Simulation summary

DFT-PBE gives MgPbO3 (No. 161) a calculated smallest direct gap of 0.922 eV. DFT-HSE06 predicts that Pb2HfTiO6 (No. 123) has a calculated smallest direct gap of 2.839 eV. B3LYP gives ScTlS2 (No. 194) a calculated smallest direct gap of 3.054 eV. DFT-PBE gives YInN2 (No. 12) (+2% uniaxial strain along [100]) a calculated smallest direct gap of 0.539 eV.